With DD-RSH-CAM, we obtain for B$_{\mathrm{O}}$ in anatase titania (remark: an unsure finite-size correction) a 300 K emission peak width (FWHM) for capture of a VBM hole by the +4 charge state of 0.74 eV. With DD-RSH-CAM, we obtain for In$_{\mathrm{Zr}}$ in HZO (HfZrO$_{4}$) (Cmmm) (remark: a lower state may be missing; this method missed its lab check on levels) an emission linewidth at 300 K for electron capture by the 0 charge state of 0.76 eV. Calculations on Pd on Si's site in 3C-SiC (F-43m) with hybrid DFT (HSE06) yield an emission linewidth at 300 K for electron capture by the +1 charge state of 0.39 eV. With DD-RSH-CAM, we obtain for Sn$_{\mathrm{Hf}}$ in 1T-hafnium disulphide (P$\bar{3}$m1) a 300 K emission peak width (FWHM) for capture of a VBM hole by the -1 charge state of 0.32 eV. With hybrid DFT (HSE06), we obtain for B on F's site in CaF2 (Fm-3m) (remark: a charge may not be stable) a 300 K emission peak width (FWHM) for capture of a VBM hole by the +1 charge state of 1.11 eV. Calculations on Li$_{\mathrm{Al}}$ in cubic aluminum arsenide with hybrid DFT (HSE06) yield an emission linewidth at 300 K for electron capture by the -1 charge state of 0.32 eV. Calculations on H$_{\mathrm{N}}$ in ScAl$_{7}$N$_{8}$ (Cm) (ordered alloy, 4b site with 3 Al and 1 Sc nearest neighbors at an average distance of 1.91 Å) with DD-RSH-CAM (remark: a charge may not be stable) yield a 300 K emission peak width (FWHM) for capture of a VBM hole by the +1 charge state of 0.78 eV. With DD-RSH-CAM, we obtain for Fe on Ga's site in GaAl7N8 (Cm) (an ordered alloy) (remark: this method missed its lab check on levels) a 300 K emission peak width (FWHM) for capture of a VBM hole by the -1 charge state of 0.64 eV. Calculations on Zn$_{\mathrm{i}}$ in cubic cerium(IV) oxide with DD-RSH-CAM (remark: a lower state may be missing; this method missed its lab check on levels) yield a 300 K emission peak width (FWHM) for capture of a VBM hole by the +1 charge state of 0.67 eV. Calculations on Ce$_{\mathrm{Li}}$ in rhombohedral LN (R3c) with hybrid DFT (HSE06) (remark: not checked against measurements) yield a 300 K emission peak width (FWHM) for capture of a VBM hole by the +2 charge state of 0.70 eV. With hybrid DFT (HSE06), we obtain for H$_{\mathrm{O}}$ in tetragonal lead titanium oxide (P4mm) (Wyckoff 1b site, 1-fold coordinated by Ti, mean neighbour distance 1.76 Å) (remark: this method missed its lab check on levels) a 300 K emission peak width (FWHM) for capture of a VBM hole by the 0 charge state of 0.72 eV. Calculations on Ru$_{\mathrm{Ga}}$ in CuAu-ordered GaAlAs$_{2}$ (ordered alloy) with DD-RSH-CAM yield a 300 K emission peak width (FWHM) for capture of a VBM hole by the -1 charge state of 0.24 eV.